DFT results

Crystal, Symmetry, Case, Theory, Result, expt.
monoclinic AlGaO3, Cm, -, DFT-PBEsol, mean nearest-neighbour (NN) distance of gallium for a coordination number of 4 1.899 Å, -
Au, -, "(311) film, about 12 Å thick, with Co for the outermost Au", DFT-PBEsol, net spin moment 0.41 μB per atom, -
α-quartz SiO2, P3221, "(0001) surface, 12.7 Å film", DFT-r2SCAN, surface energy per unit area 2.59 J/m2, "SiO2 (quartz, P3121): mean surface energy = 0.78 J/m² (powder)"
monoclinic platinum diarsenide(0 0 1) surface, C2/m, slab thickness = 5.5 Å, optB88-vdW, density of states N(E) averaged over approximately E_F ± 0.2 eV 0.338 states/eV per atom, -